Simulation summary

[hybrid DFT (HSE06)] HgGaAlGeP4 (No. 4): ΔHf = -0.32 eV per atom
[Meep, on r2SCAN] Pd5GaI2 (I4/mmm): wire grid polariser extinction ratio (ER) at 193 nm = 26.5 dB, wire-grid pass-axis transmission (193 nm) = 28 %
[r2SCAN+rVV10] HgZn3Sb8 (P21), (001) surface: surface energy σ = 0.37 J m⁻²
[r2SCAN, for the best-conducting or the mean polarisation] Li2MgGa4 (P63/mmc) (remark: above a zero of ε1 at 0.77 eV that is too damped to count): energy of the lowest-lying plasmon mode for the most conducting or the mean polarization = 13.65 eV
[DFT (r2SCAN)] Ba4ScNb3O12 (No. 229) (remark: the magnetic order is undecided): magnetization M = 0.03 Bohr magnetons per atom
[hybrid DFT (HSE06)] RbBaP (No. 60): computed E_gap = 2.05 eV
[DFT (r2SCAN)] Sc5Zr2N8 (No. 71): density ρ = 4.67 g/cm^3, crystal binding energy relative to isolated atoms = 6.48 eV per atom, density of states at the Fermi energy = 0.185 per eV per atom
[r2SCAN+U] Mg3MnO4 (Pm-3m), temperature: 300, grain: 20 (remark: without scattering by spins): phonon thermal conductivity κph in the direction where it is highest, from the Boltzmann equation with r2SCAN+U at room temperature = 23.94 W/(m·K), average lattice thermal conductivity of the isotopically pure crystal at room temperature (BTE, r2SCAN+U) = 24.58 W/(m·K), κph,a (300 K, r2SCAN+U BTE) = 23.94 W/(m·K), b-axis lattice thermal conductivity κl at room temperature from Boltzmann transport theory at the r²SCAN+U level = 23.94 W/(m·K), c-axis lattice thermal conductivity at room temperature from the Boltzmann transport equation with r2SCAN+U = 23.94 W/(m·K)
[DFT (r2SCAN)] SrVO3 (No. 20): bulk modulus K = 143 GPa
[hybrid DFT (HSE06)] LiCuO2 (No. 14): magnetization M = 0.00 Bohr magnetons per atom
[BSE on r2SCAN] Cu(CO2)(BF4) (No. 5): O K-edge XLD = 8.89 Mb, BSE core-exciton binding energy of the first O K-edge peak = 5.0 eV
[DFT (r2SCAN)] ReAl2Si (No. 136): magnetization M = 0.00 Bohr magnetons per atom
[DFT (r2SCAN)] (010) HgGaAlSiAs4 surface (No. 7): surface energy σ = 0.54 J m⁻²
[DFT (r2SCAN)] TmTa4B10 (Cmmm): ΔHf = -0.74 eV per atom
[DFT (PBEsol)] Tc6NiSn (No. 187): magnetization M = 0.00 Bohr magnetons per atom
[r2SCAN+rVV10] SrNd2Te4 (No. 10): largest eigenvalue of κ_lat (r2SCAN, phonon BTE, T = 300 K) = 3.74 W/(m·K)
[DFT (r2SCAN)] Pb7Mn2Si6O21 (R32): largest site-resolved magnetic moment = 4.35 μ_B, saturation magnetic polarisation Js = 0.00 T, E(lowest non-FM order) − E(FM) = -4 meV per magnetic atom
[r2SCAN+rVV10] K2NaInBi2 (No. 72): ΔHf = -0.52 eV per atom
[DFT (r2SCAN)] SrC3I (No. 11): magnetization M = 0.00 Bohr magnetons per atom
[anisotropic Eliashberg theory in r2SCAN] ScBeB2 (No. 164), spin-orbit: if heavy: anisotropic Migdal–Eliashberg critical temperature Tc (r²SCAN, SOC-corrected where applicable) = 4.6 K
[Boltzmann equation in r2SCAN] RaSrCu4O8 (No. 65), temperature: 300: direction-averaged lattice contribution to the thermal conductivity at room temperature from Boltzmann transport theory at the r2SCAN level = 10.76 W/(m·K), lattice thermal conductivity along the least conductive direction at room temperature (r2SCAN) = 2.51 W/(m·K), ratio of the largest to the smallest principal lattice thermal conductivity at room temperature calculated with r2SCAN = 10.5, mean relative phonon linewidth at room temperature (r2SCAN) = 1.7 %, r2SCAN BTE coherent share of κ_lat at room temperature = 3.60 %
[DFT (r2SCAN)] Mg2Mn(CN2)3 (No. 164), temperature: 300: four-phonon contribution to the total scattering rate of heat-carrying phonons at room temperature (BTE, r2SCAN) = 23.0 %, MFP below which phonons contribute 50% of κ_lat at room temperature (r²SCAN, BTE) = 16.4 nm
[Boltzmann equation in r2SCAN] Ca2ZnSiTe (P63/mmc), temperature: 300 (remark: without scattering by electrons): direction-averaged lattice contribution to the thermal conductivity at room temperature from Boltzmann transport theory at the r2SCAN level = 4.24 W/(m·K), lattice thermal conductivity along the least conductive direction at room temperature (r2SCAN) = 3.19 W/(m·K), ratio of the largest to the smallest principal lattice thermal conductivity at room temperature calculated with r2SCAN = 1.5
[r2SCAN+rVV10] Tl2CdSiTe4 (No. 121): atomic volume = 31.5 Å³/atom